Within DFT (r2SCAN), Sn₂Al₄La₃ (space group #189) is found to have a cell volume per atom of 25.4 Å^3/atom. ZrHf₂ScP₄ (space group #10) was studied in DFT (r2SCAN), where its cell volume per atom equals 18.2 Å^3/atom. CsYInTe3 (space group P21/m) was studied in r2SCAN+rVV10, where its cell volume per atom equals 38.5 Å^3/atom. Within DFT (r2SCAN), Y4Ga2Si5 (space group P2/m) is found to have a cell volume per atom of 20.1 Å^3/atom.